{"formula": "H transfer to the surface (SiH2I2* → SiHI2* + H*) on the Si-terminated (112) slab of tetragonal WSi2 with a preadsorbed Br layer of 6.4 atoms nm⁻²", "case": "supercell area of 1.24 nm²", "xc": "rev-vdW-DF2", "remark": "the layer has a lower arrangement that the search missed; the surface itself rearranges; the layer rearranges into a higher form than its reference, and a lower one may exist", "Si-H distance in the transition state (breaking bond) [Å]": 1.76, "magnitude of the transition state's imaginary frequency (rigid slab) [cm-1]": 270, "net Bader charge on the adsorbate in the transition state [e]": -0.26, "zero-point correction to the forward barrier [eV]": -0.12}
{"formula": "reaction Si3H8* + F* → SiH3SiH2SiH2* + HF* on Mo/Si-terminated tetragonal MoSi2(110)", "xc": "rev-vdW-DF2", "Si-H distance in the transition state (breaking bond) [Å]": 1.95, "H-F distance in the transition state (forming bond) [Å]": 1.28, "magnitude of the transition state's imaginary frequency (rigid slab) [cm-1]": 1138, "net Bader charge on the adsorbate in the transition state [e]": -1.04, "zero-point correction to the forward barrier [eV]": -0.11}
{"formula": "Si3H8* + Br* -> SiH3SiH2SiH2* + HBr* on Si/Ti-terminated C54 TiSi2 (131) (lattice parameters a < b < c)", "xc": "rev-vdW-DF2", "remark": "the saddle has no imaginary mode on a rigid slab; close to its periodic image, so may depend on the cell's size", "Si-H distance in the transition state (breaking bond) [Å]": 2.52, "H-Br distance in the transition state (forming bond) [Å]": 1.51, "net Bader charge on the adsorbate in the transition state [e]": -1.38, "zero-point correction to the forward barrier [eV]": -0.04}